Simulation summary

crystal & symmetry & method & theoretical band gap [eV] \\
\hline
MgB2C2 & Pnnm & HSE & 2.24 \\